Crystal & Theory & Remark & Energy of substitutional Rh relative to the lowest-energy Rh configuration there [eV] & Energy of the Rh_Ru–v_Ru pair above the most favourable Rh configuration there [eV] \\
\hline
Rh diffusion in bulk hcp Ru & r2SCAN & this method missed its lab check & 0.00 & 2.76 \\